First-principles data

Cu2O(100) with 5.6 bridging OH per nm² (a model of copper's native oxide), reaction Ru(tmm)(CO)3 → Ru(tmm)(CO)2* + CO (Ru(tmm)(CO)3 = tricarbonyl(trimethylenemethane)ruthenium) at a full inhibitor layer of ethanol (bound by EtOH + OH* → C2H5O* + H2O; 5.6 per nm²), less one molecule per cell,, 1.43 nm² cell | HSE06-D3(BJ)//r2SCAN+rVV10 (remark: not checked against measurements) | transition-state energy (relative to the separated reactants) 2.66 eV | activation barrier (from the adsorbed state) 3.34 eV | shift of the transition-state energy by the inhibitor (inhibited less uninhibited surface, each at its best site) 1.63 eV | reaction energy (from the separated reactants to the adsorbed products) 1.20 eV | reaction energy (from the separated reactants to the separated products) 2.25 eV
Zn_Sn point defect in suspended monolayer 1T-SnS2 | HSE06 hybrid DFT (remark: the same atoms are lower as another defect; an unsure charge correction; such values missed their lab check) | transition level above valence band (+2/0) 0.58 eV | transition level below conduction band (+2/0) 1.94 eV | transition level relative to the vacuum level (+2/0) -6.86 eV
OH-terminated amorphous SiO2 (4.1 OH nm⁻²), HfCl4 adsorbed on a full inhibitor layer of acetic acid (bound by AcOH + OH* → C2H3O2* + H2O; 3.4 per nm²), less one molecule per cell,, 1.45 nm² cell | ωB97M-V//r2SCAN+rVV10 (remark: not checked against measurements; one patch of a glass that a learned potential made; the slab has a lower form) | molecular adsorption energy (negative if bound) -1.35 eV
hydroxylated (001) surface of monoclinic ZrO2 with 7.5 bridging OH groups per nm², Cl atom (in Cl3Hf; bonded to Hf; one of 2 alike) of the adsorbed product of the step O-H* + HfCl4 → O-HfCl3* + HCl, coverage 0.93 per nm² | r2SCAN ΔSCF on r2SCAN+rVV10 geometries (remark: not checked against measurements; the product may have lower forms) | core-level Cl 2p3/2 binding-energy shift (relative to Cl bonded to Hf in gaseous HfCl4) -2.91 eV | initial-state part of the Cl 2p3/2 shift (relative to Cl bonded to Hf in gaseous HfCl4) -1.86 eV | final-state (screening) part of the Cl 2p3/2 shift (relative to Cl bonded to Hf in gaseous HfCl4) -1.05 eV